DFT results

Crystal & Symmetry & System & Functional & Remark & Maximum zone-center phonon frequency (no LO-TO splitting) [cm⁻¹] \\
\hline
TlGaSb2 & P4/mmm & - & DFT-PBEsol & without LO-TO splitting & 93 \\
Ag2PbHfO4 & P-3m1, No. 164 & - & MACE-MPA-0 (machine-learned potential) & without LO-TO splitting & 501 \\
GaAl3N4 & P-43m & +1% biaxial strain in the (001) plane & DFT-PBE & without LO-TO splitting & 687 \\
Cs2PtCl4 & P4/mmm & - & PET-OMAD-S (machine-learned potential) & without LO-TO splitting & 330 \\